formula; space group; theory; result
La3Pd2Al9; #71; r2SCAN meta-GGA; "interband contribution to ε2 at 0.5 eV 46; interband contribution to ε2 at 0.75 eV 38; interband contribution to ε2 at 1 eV 37; interband contribution to ε2 at 1.25 eV 35; interband contribution to ε2 at 1.5 eV 30; interband contribution to ε2 at 2 eV 29"
Au; Im-3m; r2SCAN meta-GGA; dNN(Au–Au) 2.84 Å